| formula | system | functional | remark | net Ru growth per cycle (300 °C) [atoms/nm²] | net Ru growth per cycle (400 °C) [atoms/nm²] |
|---|---|---|---|---|---|
| thermal ALD of Ru on Ru(0001) from Ru(acac)2(CO)2, then HCHO | doses: 10 Pa for 2 s then 100 Pa for 10 s, with 5 s purges, acac: acetylacetonate | a mean-field microkinetic model on r2SCAN+rVV10//rev-vdW-DF2 (worse than guessing on published processes) | this model missed its lab check; the model has no sink for the precursor's carbon, so any that stays limits growth; self-limited growth, with solid C favoured | 0.27 | 0.55 |